Simulation summary

| formula | space group | system | theory | remark | result | experiment |
|---|---|---|---|---|---|---|
| chalcopyrite CdGeAs2 | I-42d | (110) surface, 16.8 Å film | PBEsol | - | valence band maximum below the vacuum level 4.95 eV | - |
| antimony tritelluride | R-3m | atomically thin sheet, 1 monolayer | r2SCAN+rVV10 | - | computed band-gap energy 0.91 eV | bulk Sb2Te3 (rhombohedral, R-3m): band gap = 0.3 eV |
| ordered Ba1.5Sr0.5H3NSe6 | P-6 | S_Se defect (2-fold site), 1 out of 12 | SCAN | doubtful: it includes the strain energy of another functional's geometry | energy of substitution -0.27 eV | - |
| tantalum disilicide | P3112 | Mo_Ta defect, 1 out of 9 | PBE | doubtful: it includes the strain energy of another functional's geometry | energy of substitution 0.17 eV | - |
| wolframite-type indium tantalate(001) surface | - | slab thickness = 5.2 Å | r2SCAN | - | electron affinity (EA) 3.85 eV | - |
| Pt2CdSn | P-6m2 | (11-20) surface, 6.2 Å film | PBE | doubtful | DOS within ~0.2 eV of E_F 0.412 states/eV per atom | - |
| ordered In0.5Al0.5Sb | I-42d | - | PBEsol | - | D_calc 5.030 g/cm^3; mean NN distance 2.709 Å; unit-cell parameter a 6.339 Å; cell parameter along the c axis 12.66 Å; avg. distance from Al to its 4 NNs 2.673 Å | - |
| Fe | Fm-3m | - | PET-OMat-S (machine-learned potential) | - | polycrystalline longitudinal sound velocity 5.183 km s⁻¹; transverse wave speed c_T in a polycrystalline solid 3.334 km s⁻¹; Debye temperature from elastic constants 500.5 K | Fe (Im-3m): longitudinal speed of sound = 5900 m/s, or 5.9 km/s (298 K); Fe (cubic): transverse speed of sound = 3.23 km/s (0 K); Fe (α, bcc, Im-3m): Debye temperature = 467 K |
| ordered Cs2Na0.5Li1.5SiO4 | P1 | - | MACE-MPA-0 (machine-learned potential) | - | VRH shear modulus G 15.59 GPa; E_VRH 40.59 GPa; largest normal-mode wavenumber at the simulation cell's Brillouin-zone center 909.7 cm^-1; E_mix (ref. Cs2Li2SiO4 and Cs2Na2SiO4, both P-1) 14.85 meV per atom; Poisson's ratio ν_H in the Hill approximation 0.302; polycrystalline longitudinal sound velocity 3.706 km s⁻¹ | - |
| HfSnS2Se2 | P2/m | atomically thin sheet, 1 monolayer | PBE+D3(BJ) | - | ΔE_f -0.82 eV/atom | - |
| platinum nickel germanide (PtNiGe2) | Pmc21 | (010) facet, slab thickness = 17.9 Å | PBE | doubtful: it includes the strain energy of another functional's geometry | specific surface energy 1.59 J/m² | - |
| TaSiC2 | R3m | B_Si defect, 1 out of 7 | WC | - | DOS within ~0.4 eV of E_F 0.338 states/eV per atom | - |